Calculated properties

We ran r2SCAN meta-GGA on Ca2SnO2Se2 [C2/m] and found that its effective mass of electrons is 1.20 m_0.

We ran HSE06 hybrid DFT on BaAg2SiTeSe3 [P1, #1] and found that its calculated minimum direct energy gap is 1.14 eV, its calculated energy gap including spin-orbit interaction is 1.14 eV and its calculated E_g^dir (with SOC) is 1.14 eV.

We ran r2SCAN+rVV10 on CeHIBr [P-3m1, #164] and found that its mean atomic volume is 26.8 Å³ per atom.

We ran r2SCAN meta-GGA on La2MgPt4Sb3 [P-4m2, #115] and found that its ε_2 at 0.5 eV excluding the intraband (Drude) term is 73, its ε_2 at 0.75 eV excluding the intraband (Drude) term is 32, its ε_2 at 1 eV excluding the intraband (Drude) term is 21, its ε_2 at 1.25 eV excluding the intraband (Drude) term is 15, its ε_2 at 1.5 eV excluding the intraband (Drude) term is 14 and its ε_2 at 2 eV excluding the intraband (Drude) term is 14.